First-principles data

vacuum-separated Hf0.5Zr0.5O2 (001) slab containing 6 cation planes and constructed from the tetragonal structure (space group P42/nmc), (hkl) in the 3.6 × 3.6 × 5.2 Å cell setting, Hf/Zr ordered in alternate planes, in-plane εxx = εyy = -3%, no adsorbates by r2SCAN+rVV10 (remark: not checked against measurements) => effective coordination number in cation layer 1 (counted from the surface, mean of both faces) 4.7, effective coordination number in cation layer 2 (counted from the surface, mean of both faces) 5.9, effective coordination number in cation layer 3 (counted from the surface, mean of both faces) 6.3
scandium-doped Hf0.5Zr0.5O2 in the polar Pca2_1 phase, Sc on 6.25% of cation sites with compensating V_O on 1.56% of O sites, uniform switching with polar-spacer interchange, (111) film, ε_biax = -3%, one quasirandom Hf15Zr15Sc2O63 cell by r2SCAN+rVV10 (remark: not checked against measurements) => switching barrier 42.7 meV per formula unit, energy of the reversed state relative to the start, with the dopants left in place 19.7 meV per formula unit, spontaneous polarization (half the charge switched along c) 56.0 μC/cm², spontaneous polarization (normal to the film) 33.7 μC/cm²
adlayer of Cp on N-terminated ε-TaN(10-11), periodic surface cell of 1.96 square nanometres by RPBE//rev-vdW-DF2 (remark: not checked against measurements) => mean formation energy per adsorbate (0.5 per nm², against CH4(g) and H2(g)) 5.65 eV, mean formation energy per adsorbate (1.0 per nm², against CH4(g) and H2(g)) 5.58 eV, mean formation energy per adsorbate (1.5 per nm², against CH4(g) and H2(g)) 5.67 eV, mean formation energy per adsorbate (2.0 per nm², against CH4(g) and H2(g)) 5.70 eV, mean formation energy per adsorbate (2.6 per nm², against CH4(g) and H2(g)) 5.82 eV, mean formation energy per adsorbate (3.1 per nm², against CH4(g) and H2(g)) 5.92 eV
gas-phase reaction InH3(AsH3) → InH3 + AsH3 by ωB97M(2)//PBE0-D3(BJ) (remark: this method missed its lab check) => bond dissociation enthalpy at 298 K 33.8 kJ/mol
chlorine at an asymmetric Σ75 (3 -4 0)/(2 -11 10) grain boundary with a misorientation of 52.2° in CsCl-type RuAl, energetically lowest configuration sampled, 3.0 solute atoms per square nanometre by r2SCAN (remark: not checked against measurements; the solute changed the boundary's structure; a lower structure may exist) => segregation energy from its most stable site in bulk RuAl (negative if bound) (mean per solute atom) -4.64 eV
gallium oxide (Ga2O3) (#12), isostructural with β-Ga2O3, a > c > b, 104° between a and c, [010] tensile strain under uniaxial stress conditions by r2SCAN => stiffness of the softest long-wavelength acoustic wave (at 5% tensile strain) 33.8 GPa, stiffness of the softest long-wavelength acoustic wave (at 7.5% tensile strain) 16.1 GPa
amorphous In-Ga-Zn oxide (In:Ga:Zn = 4:1:1), In atom (bonded to 6 O; 3.13 Å from the defect) at interstitial H (charge +1; as a hydroxyl; nearest metals In at 2.7 Å, In at 2.7 Å, In at 2.8 Å, In at 3.0 Å and In at 3.1 Å) by r2SCAN (remark: such values missed their lab check, which had only other elements; a learned potential made the glass; the structure isn't a minimum in HSE06; includes a lasting rearrangement of the glass) => quadrupole coupling C_Q of ¹¹⁵In 171 MHz, field-gradient asymmetry η 0.84
prereaction complex for gas-phase formation of Pt(C2H5)Cl2I(CO)2 from PtCl2(CO)2 and CH3CH2I by oxidative addition (OA), 2S+1 = 1 by ωB97M-V//ωB97X-D3(BJ) (remark: not checked against measurements) => enthalpy at 298 K relative to the separated reactants -26.7 kJ/mol